{"compound": "Rb2ZnAsH", "space_group": "P21/m", "method": "r2SCAN", "remark": "doubtful", "mh* (harmonic average over directions) [mₑ]": 1.905}
{"compound": "Hg2Zn2MgS3Se2", "space_group": "C2, #5", "method": "PBEsol", "mh* (harmonic average over directions) [mₑ]": 0.236, "mixing enthalpy with respect to I-4m2 MgZn4S3Se2 and I-4m2 MgHg4S3Se2 [meV atom⁻¹]": 3.337}
{"compound": "RbInP", "space_group": "C2/m", "method": "r2SCAN", "mh* (harmonic average over directions) [mₑ]": 0.505}
{"compound": "germanium selenide", "space_group": "R-3m, #166", "system": "two-dimensional structure, thickness of 3 layers", "method": "MVS", "mh* (harmonic average over directions) [mₑ]": 0.461}
{"compound": "Sc2Sb2SeS5", "space_group": "Pm, #6", "method": "LDA", "mh* (harmonic average over directions) [mₑ]": 0.450}
{"compound": "Pb3SnO6", "space_group": "R-3", "method": "r2SCAN", "mh* (harmonic average over directions) [mₑ]": 1.359}
{"compound": "BiRh4P3S4", "space_group": "R3, #146", "method": "WC", "mh* (harmonic average over directions) [mₑ]": 0.480, "optical transition energy (median) [eV]": 2.883}
{"compound": "GaYF6", "space_group": "Fm-3m, #225", "method": "BLYP", "remark": "doubtful", "mh* (harmonic average over directions) [mₑ]": 3.663}
{"compound": "SnGeS3", "space_group": "P21/c, #14", "method": "rev-vdW-DF2", "mh* (harmonic average over directions) [mₑ]": 0.783}
{"compound": "In8Te2Se3S3", "space_group": "Cm, #8", "system": "two-dimensional structure, 1L", "method": "rVV10", "mh* (harmonic average over directions) [mₑ]": 0.260}
{"compound": "Ga3Al2N2P3", "space_group": "I-4m2", "method": "r2SCAN", "mh* (harmonic average over directions) [mₑ]": 0.277}
{"compound": "rhodium(III) bromide", "space_group": "C2/m, #12", "method": "r2SCAN+D3(BJ)", "mh* (harmonic average over directions) [mₑ]": 1.684}
{"compound": "In3GaTeSe2S", "space_group": "Pm", "method": "rev-vdW-DF2", "mh* (harmonic average over directions) [mₑ]": 0.133, "polycrystalline shear modulus in the Voigt-Reuss-Hill approximation [GPa]": 14.19, "Young's modulus E in the Hill approximation [GPa]": 35.80, "largest normal-mode wavenumber at the simulation cell's Brillouin-zone center [cm^-1]": 290.1, "mixing enthalpy with respect to Pm In4TeSe2S and Pm Ga4TeSe2S [meV atom⁻¹]": -0.321, "Poisson's ratio νH in the Hill approximation": 0.261}
{"compound": "manganese gallate", "space_group": "C2/m, #12", "method": "BEEF-vdW", "remark": "not the ground state; doubtful", "mh* (harmonic average over directions) [mₑ]": 1.554}
{"compound": "NaAsS2", "space_group": "C2/c, #15", "method": "r2SCAN+rVV10", "mh* (harmonic average over directions) [mₑ]": 1.114}
{"compound": "AlInTe2S", "space_group": "Cm, #8", "method": "r2SCAN+D3(BJ)", "mh* (harmonic average over directions) [mₑ]": 0.423, "polycrystalline shear modulus in the Voigt-Reuss-Hill approximation [GPa]": 12.29, "Young's modulus E in the Hill approximation [GPa]": 32.21, "mixing enthalpy with respect to Cmc21 InAlS3 and Cmc21 InAlTe3 [meV atom⁻¹]": 58.07, "Poisson's ratio νH in the Hill approximation": 0.311}
{"compound": "SnZrGe2Si4O16", "space_group": "Cm, #8", "method": "r2SCAN", "mh* (harmonic average over directions) [mₑ]": 1.525, "mixing enthalpy with respect to Pm SnGeSi2O8 and Pm ZrGeSi2O8 [meV atom⁻¹]": 3.685}
{"compound": "Ga3InTeSe3", "space_group": "Cm, #8", "system": "two-dimensional structure, 1L", "method": "r2SCAN+D3(BJ)", "mh* (harmonic average over directions) [mₑ]": 0.245}
{"compound": "InSbTe2S", "space_group": "Cm, #8", "method": "r2SCAN+D3(BJ)-ATM", "remark": "doubtful: the gap is so narrow that the bands may be inverted", "mh* (harmonic average over directions) [mₑ]": 0.552}
{"compound": "HgCu2SiSSe3", "space_group": "Cm, #8", "method": "PBEsol+U", "mh* (harmonic average over directions) [mₑ]": 0.231}
{"compound": "PdLi2Br6", "space_group": "P-31m, #162", "method": "vdW-DF2", "remark": "doubtful", "mh* (harmonic average over directions) [mₑ]": 1.371}
{"compound": "Cs2MgSnTe4", "space_group": "I-42m", "method": "PBEsol", "mh* (harmonic average over directions) [mₑ]": 0.486, "polycrystalline shear modulus in the Voigt-Reuss-Hill approximation [GPa]": 8.92, "Young's modulus E in the Hill approximation [GPa]": 22.74, "elastic stiffness c11 [GPa]": 29.12, "elastic stiffness c12 [GPa]": 9.54}
{"compound": "MgLaCuAsP", "space_group": "Cm", "method": "r2SCAN", "mh* (harmonic average over directions) [mₑ]": 0.403, "mixing enthalpy with respect to P3m1 MgLaCuP2 and P3m1 MgLaCuAs2 [meV atom⁻¹]": 4.816}
{"compound": "Sn2CaS5", "space_group": "Pmmn, #59", "system": "two-dimensional structure, 1L", "method": "r2SCAN+D3(BJ)", "mh* (harmonic average over directions) [mₑ]": 0.683}
{"compound": "Ga2Se3", "space_group": "C2/m", "system": "sheet, 2 layers", "method": "r2SCAN+D3(BJ)", "mh* (harmonic average over directions) [mₑ]": 0.383}
{"compound": "B5P2AsSb2", "space_group": "P1, #1", "method": "PBEsol+D3(BJ)", "mh* (harmonic average over directions) [mₑ]": 0.338}
{"compound": "SnTeS4", "space_group": "C2/m, #12", "method": "r2SCAN+D3(BJ)", "mh* (harmonic average over directions) [mₑ]": 0.630}
{"compound": "ZrHfS2Se2", "space_group": "Cm, #8", "system": "two-dimensional structure, thickness of 2 layers", "method": "r2SCAN+D3(BJ)", "mh* (harmonic average over directions) [mₑ]": 0.235}
{"compound": "In5SbP2S3", "space_group": "Pmm2", "method": "r2SCAN", "mh* (harmonic average over directions) [mₑ]": 0.188, "optical transition energy (median) [eV]": 4.409, "mixing enthalpy with respect to Pmm2 In5Sb3S3 and Pmm2 In5P3S3 [meV atom⁻¹]": 14.91}
{"compound": "BiSbTe3", "space_group": "Pmn21, #31", "method": "TM", "mh* (harmonic average over directions) [mₑ]": 0.611, "observed": "BiSbTe3 (R-3m): hole mass 0.14 m_e (single crystal, cyclotron mass, p-type metallic sample, Shubnikov-de Haas oscillations)"}
{"compound": "Be3ZnTeS3", "space_group": "R3m", "method": "optPBE-vdW", "mh* (harmonic average over directions) [mₑ]": 0.420, "polycrystalline shear modulus in the Voigt-Reuss-Hill approximation [GPa]": 45.90, "Young's modulus E in the Hill approximation [GPa]": 113.9, "largest normal-mode wavenumber at the simulation cell's Brillouin-zone center [cm^-1]": 590.4, "mixing enthalpy with respect to P-43m Be3ZnTe4 and P-43m Be3ZnS4 [meV atom⁻¹]": 76.22, "Poisson's ratio νH in the Hill approximation": 0.241}
{"compound": "MgZn3STe3", "space_group": "Pm", "method": "SOGGA", "mh* (harmonic average over directions) [mₑ]": 0.236, "polycrystalline shear modulus in the Voigt-Reuss-Hill approximation [GPa]": 20.58, "Young's modulus E in the Hill approximation [GPa]": 54.39, "Poisson's ratio νH in the Hill approximation": 0.321, "longitudinal wave velocity of the polycrystalline aggregate [km/s]": 3.956, "vt (polycrystal) [km/s]": 2.030}